DD-RSH-CAM run on cubic boron monophosphide, zinc substitutional on boron (remark: a charge may not be stable; this method missed its lab check) finished: most positive stable charge state = 1 e, lowest thermodynamically stable charge state = -1 e
r2SCAN+rVV10 run on TiN (100), bare, reaction Mo(C6H6)2 → C12H11Mo* + H* (by C-H scission, on the surface's metal atoms) at a full inhibitor layer of aniline (bound by aniline → C6H6N* + ½ H2; 4.5 per nm²), less one molecule per cell,, A = 1.78 nm² per cell (remark: not checked against measurements; other bonds change too) finished: activation energy Ea referenced to the adsorbed state = 1.16 eV
transition-state theory on rev-vdW-DF2//r2SCAN+rVV10 run on α-cristobalite SiO2(101) with 4.9 single silanols per nm², reaction O-Sn(NMe2)3* + H → O-Sn(NMe2)2* + HNMe2 (ligand's removal by a hydrogen atom; following O-H* + Sn(NMe2)4 → O-Sn(NMe2)3* + HNMe2; the grafted Sn is bonded to one O of the surface), 1.63 nm² cell (remark: not checked against measurements; a barrierless path may exist; a lower path may exist; the surface has already gained unpaired spins) finished: log10(k/s⁻¹) from the adsorbed state at 100 °C = 4.2, log10(k/s⁻¹) from the adsorbed state at 200 °C = 6.1, log10(k/s⁻¹) from the adsorbed state at 300 °C = 7.3, log10(k/s⁻¹) from the adsorbed state at 400 °C = 8.2
optB88-vdW//r2SCAN+rVV10 run on a-HfO₂ with a surface OH coverage of 6.7 per nm², reaction O-H* + HfCl4 → O-HfCl3* + HCl at a full inhibitor layer of butanethiol (bound by BuSH + OH* → C4H9S* + H2O; 3.3 per nm²), less one molecule per cell,, A = 1.19 nm² per cell (remark: not checked against measurements; one patch of a glass that a learned potential made; the separated products may be too high) finished: E(separated products) − E(separated reactants) = -0.71 eV
transition-state theory on rev-vdW-DF2//r2SCAN+rVV10 run on bare Ru(0001) surface, reaction Ru(dmbd)(CO)3 → C9H9O3Ru* + H* (by C-H scission; Ru(dmbd)(CO)3 = tricarbonyl(2,3-dimethylbutadiene)ruthenium) at a full inhibitor layer of ethanol (bound by EtOH → C2H5O* + ½ H2; 5.7 per nm²), at a gas pressure of 10 Pa, in a 1.57 nm² simulation cell (remark: not checked against measurements; an unconfirmed saddle; assumes that the H is carried off; the inhibitors move aside, over an unknown barrier; with estimated vibrations) finished: log10 of the net rate per site in s⁻¹ at 150 °C, ignoring competing reactions = -23.1, log10 of the net rate per site in s⁻¹ at 250 °C, ignoring competing reactions = -19.2, log10 of the net rate per site in s⁻¹ at 350 °C, ignoring competing reactions = -16.6
B3LYP-D4/C-PCM run on first transition state in the aqueous cleavage of the Si-Si bond of Si(SiH3)2(OH)-SiH3 (a cluster model of silicon) by water, 6 further explicit waters, in pure water, associative path; at this point: Si-O forms and 2 H transfers finished: Si-Si bond distance (bond to the leaving group) = 2.859 Å, magnitude of the imaginary wavenumber = 610 1/cm, forming Si–O bond distance = 1.737 Å, angle of the bond being formed to the leaving-group bond = 176 degrees
r²SCAN run on amorphous In-Ga-Zn oxide (In:Ga:Zn = 4:1:1), In atom (bonded to 5 O at 2.04 to 2.16 Å), defect-free, quenched sample 1 (remark: such values missed their lab check, which had only other elements; a learned potential made the glass) finished: ¹¹⁵In quadrupolar coupling constant C_Q = 158 MHz, asymmetry ηQ of the quadrupole coupling tensor = 0.74
rev-vdW-DF2 run on a parallel bilayer of WS2 in AbA BcB stacking, at +1% biaxial strain, sites lettered from the bottom, anions in capitals (remark: not checked against measurements) finished: electrostatic potential jump from the vacuum below to the vacuum above = -64.5 mV, interlayer shear mode (SM) frequency for rigid layers = 17.8 1/cm, LB mode frequency (rigid-layer approximation) = 29.8 1/cm, energy splitting of the two highest occupied bands at K = 72 meV, site-averaged interlayer electrostatic potential difference φ_upper − φ_lower = -63.6 mV
transition-state theory on rev-vdW-DF2//r2SCAN+rVV10 run on bare W(110) surface, Mo(CO)6 adsorbed on a full inhibitor layer of hexanethiol (bound by HexSH → C6H13S* + ½ H2; 6.1 per nm²), at a gas pressure of 10 Pa, in a 1.48 nm² simulation cell (remark: not checked against measurements; with estimated vibrations) finished: log10 of the fractional coverage of physisorbed or chemisorbed intact molecules in equilibrium with the gas at 250 °C, not counting reactions = -11.5
detailed balance with unit sticking on optB88-vdW//rev-vdW-DF2 run on HCHO on Si-terminated CoSi₂(111) (remark: the same calculation in rev-vdW-DF2 missed its lab check on binding energies) finished: common logarithm of the desorption rate coefficient k_des in s⁻¹ at 200 °C = 5.3, common logarithm of the desorption rate coefficient k_des in s⁻¹ at 300 °C = 7.4, common logarithm of the desorption rate coefficient k_des in s⁻¹ at 400 °C = 8.8
ωB97M-V/C-PCM//B3LYP-D4 run on the aqueous cleavage of the Si-O bond of Si(OH)F2-OSiH3 (a cluster model of SiO2) by F⁻, 6 further explicit waters, etchant at 1 mol/L, associative path (remark: this method missed its lab check; in ωB97M-V/SMD it lies below a neighboring minimum, so is no barrier from that side) finished: relative Gibbs energy of TS1 (Si-F formation, 25 °C, separated reactants taken as zero) = 12.1 kJ mol⁻¹, G(TS3, H transfer) − G(isolated reactants) at 25 °C = 28.9 kJ mol⁻¹, ΔG‡ of TS4 (H transfer) measured from the separated reactants at 25 °C = 27.1 kJ mol⁻¹
B2GP-PLYP-D3(BJ)//ωB97X-D3(BJ) run on gas-phase dissociative electron attachment e⁻ + SnMe3(dmae) → SnMe3⁻ + dmae, dmae: 2-dimethylaminoethoxo (remark: not checked against measurements) finished: reaction threshold energy from thermochemistry at 0 K = 2.17 eV